Q: What does SevenNet-l3i5 (machine-learned potential) give for VPd [P2/m]?
A: The bulk modulus is 194 GPa.

Q: What does DFT-PBEsol give for BiInO2S [P4mm]?
A: The bulk modulus is 92 GPa.

Q: What does PET-MAD-S 1.6 (machine-learned potential) give for Nb4RuAlN2 [P-6m2]?
A: The bulk modulus is 204 GPa.

Task: estimate the DFT-PBEsol result for Zr4As3PTe2Se2 [P1].
Answer: bulk modulus 101 GPa

Task: estimate the PET-OMat-S+D3(BJ) (machine-learned potential) result for MgCd3HgSe5 [R3m].
Answer: bulk modulus 49 GPa

Q: What does PET-MAD-S 1.6 (machine-learned potential) give for Ti4SiGe3 [Cm]?
A: The bulk modulus is 126 GPa.

Task: estimate the r2SCAN+D3(BJ) result for Nb4S5Se3 [P3m1].
Answer: bulk modulus 51 GPa

Task: estimate the DFT-PBEsol result for In2GaAlSb4 [Amm2].
Answer: bulk modulus 47 GPa

Task: estimate the SevenNet-l3i5 (machine-learned potential) result for MgNi2Ga [P4/mmm].
Answer: bulk modulus 110 GPa

Q: What does DFT-PBEsol give for Al8NP7 [P-4m2]?
A: The bulk modulus is 94 GPa.

Task: estimate the DFT-PBEsol result for Mg2LuAg [F-43m].
Answer: bulk modulus 59 GPa

Q: What does DFT (r2SCAN) give for Nb3Co [Pm-3n]?
A: The bulk modulus is 203 GPa.

Q: What does DFT-PBEsol give for ZnCd5S4Se2 [Cm]?
A: The bulk modulus is 60 GPa.

Task: estimate the PET-MAD-S 1.6 (machine-learned potential) result for BaSnS2 [Pm].
Answer: bulk modulus 37 GPa

Task: estimate the DFT-PBEsol result for CsLi2RhCl6 [R-3].
Answer: bulk modulus 17 GPa

Task: estimate the DFT-PBEsol result for CdHg2Zn3S6 [P3m1].
Answer: bulk modulus 67 GPa

Q: What does hybrid DFT (HSE06) give for AuGeSb [P3m1]?
A: The bulk modulus is 80 GPa.

Task: estimate the DFT-PBEsol result for Nb2VIr [Ama2].
Answer: bulk modulus 242 GPa

Task: estimate the PET-MAD-S 1.6 (machine-learned potential) result for MgPdZn [Amm2].
Answer: bulk modulus 90 GPa

Task: estimate the DFT-PBEsol result for Ga4PAsSb2 [Pmm2].
Answer: bulk modulus 62 GPa

Task: estimate the DFT-PBEsol result for RbCaH2F [P4/mmm].
Answer: bulk modulus 32 GPa

Task: estimate the DFT-PBEsol result for PtIn4 [Pm-3m].
Answer: bulk modulus 64 GPa

Q: What does MACE-MPA-0 (machine-learned potential) give for Cu2CdSnSeTe3 [Cm]?
A: The bulk modulus is 43 GPa.

Q: What does DFT-PBEsol give for ZnGaAlSO3 [P1]?
A: The bulk modulus is 88 GPa.

Task: estimate the DFT-PBEsol result for Rb2BiIO6 [Fm-3m].
Answer: bulk modulus 111 GPa

Q: What does DFT-PBEsol give for LuZr3N4 [Pm-3m]?
A: The bulk modulus is 251 GPa.

Task: estimate the MACE-MPA-0 (machine-learned potential) result for Cd4SnSe5 [I4/mmm].
Answer: bulk modulus 53 GPa

Task: estimate the DFT-PBEsol result for HfTi2NbN4 [Pmm2].
Answer: bulk modulus 299 GPa

Q: What does SevenNet-l3i5 (machine-learned potential) give for Zr4Fe4AlGa [C2/m]?
A: The bulk modulus is 130 GPa.

Q: What does PET-OMat-S (machine-learned potential) give for BaSr2NiO4 [C2/c]?
A: The bulk modulus is 76 GPa.

Task: estimate the DFT-PBEsol result for SrCaWMoO8 [I-4].
Answer: bulk modulus 76 GPa

Q: What does DFT-PBEsol give for GeAlGaO4 [Cc]?
A: The bulk modulus is 47 GPa.